DFT-LDA gives the (110) surface of Nb2WMo in F-43m (6.8 Å film) (remark: doubtful: it includes the strain energy of another functional's geometry) an E$_{surf}$ of 3.08 J/m^2.
PET-OMat-S (machine-learned potential) predicts that the hexagonal Rh$_{3}$Ru(0001) surface in P6$_{3}$/mmc (8.6 Å film) has an E$_{surf}$ of 2.15 J/m^2.